formula; symmetry; functional; result
C6 Cl1 La2 N6 O6 Rb1; No. 176; r2SCAN; "m* of holes parallel to the (001) plane 5.1 m_0; hole effective mass along [001] 9.1 m_0"
Ba3 O5 V1; No. 140; r2SCAN+U; hole effective mass along [001] 29 m_0
C₂H₇BF₄N₄O; No. 14; r2SCAN+rVV10; "hole effective mass along [001] 9.7 m_0; b-axis hole mass mh,b 45 m_0"
Al1 S1; No. 166; r2SCAN+rVV10; "m* of holes parallel to the (001) plane 5.2 m_0; hole effective mass along [001] 0.27 m_0"
F8 Li1 Na1 Tl2; No. 10; r2SCAN; "b-axis hole mass mh,b 2.4 m_0; hole effective mass along [001] 2.5 m_0; hole effective mass perpendicular to the bc plane 36 m_0"
taaffeite (Mg₃BeAl₈O₁₆); -; r2SCAN; m* of holes parallel to the (001) plane 4.5 m_0
Ba1 F11 Y3; No. 51; r2SCAN; b-axis hole mass mh,b 2.8 m_0
S4 Se1 Te2 Y4; No. 12; r2SCAN+rVV10; "b-axis hole mass mh,b 0.48 m_0; m*h (2° off [101]) 1.2 m_0; m*h (2° off [10−1]) 1.6 m_0"
C₁₀H₄Cl₆N₂; No. 15; r2SCAN+rVV10; "b-axis hole mass mh,b 0.98 m_0; hole effective mass along [001] 6.0 m_0"
Li2 Pu1 S4 Tl2; No. 12; r2SCAN; "m*h (25° off [101]) 0.65 m_0; b-axis hole mass mh,b 1.3 m_0; m*h (14° off [10−1]) 3.4 m_0"
Al1 Br6 K1 V1; No. 163; r2SCAN+U+rVV10; m* of holes parallel to the (001) plane 11 m_0
Br8 Cs3 In3 Pb1; No. 166; r2SCAN+rVV10; "m* of holes parallel to the (001) plane 2.0 m_0; hole effective mass along [001] 3.5 m_0"
Mg1 O4 S1; No. 141; r2SCAN; "m* of holes parallel to the (001) plane 2.1 m_0; hole effective mass along [001] 9.2 m_0"
Cs2 K1 O6 Rb1 Te2; No. 164; r2SCAN; "m* of holes parallel to the (001) plane 31 m_0; hole effective mass along [001] 1.9 m_0"
Ga1 Rh1 S3; No. 62; r2SCAN; "hole effective mass along [001] 0.97 m_0; effective hole mass parallel to a 1.6 m_0; b-axis hole mass mh,b 1.8 m_0"
Ca3 O7 Ti2; No. 36; r2SCAN; "hole effective mass along [001] 5.3 m_0; b-axis hole mass mh,b 6.3 m_0; effective hole mass parallel to a 16 m_0"
Ag1 S3 Sc1 Sn1; No. 63; r2SCAN; "b-axis hole mass mh,b 0.33 m_0; effective hole mass parallel to a 1.6 m_0; hole effective mass along [001] 2.4 m_0"
LBO (LiB₃O₅); -; r2SCAN; "hole effective mass along [001] 3.7 m_0; effective hole mass parallel to a 4.6 m_0; b-axis hole mass mh,b 11 m_0"
Cr1 F2 O2; No. 14; r2SCAN+rVV10; "b-axis hole mass mh,b 16 m_0; hole mass 41° off the bc-plane normal 20 m_0; valence-band hole effective mass at an angle of 41° to c 28 m_0"
Cs3La2DySe6; C2/m; r2SCAN+rVV10; "effective hole mass parallel to a 0.75 m_0; b-axis hole mass mh,b 0.76 m_0; out-of-plane hole effective mass (⊥ ab) 3.8 m_0"
Cl6 K1 Ti1 V1; No. 15; r2SCAN+U+rVV10; effective hole mass parallel to a 32 m_0
Bi2 O8 Pu1 Tl1; No. 12; r2SCAN; "b-axis hole mass mh,b 0.80 m_0; hole effective mass at 9° from the normal to the ab plane 1.2 m_0; mh at 9° to [100] 4.4 m_0"
Ba3 S7 Sn2; No. 14; r2SCAN+rVV10; "b-axis hole mass mh,b 1.6 m_0; mh at 18° to [100] 3.5 m_0; hole effective mass at 18° from the normal to the ab plane 6.4 m_0"
Ag1 Ba2 Cu1 F2 Se2; No. 115; r2SCAN; m* of holes parallel to the (001) plane 0.73 m_0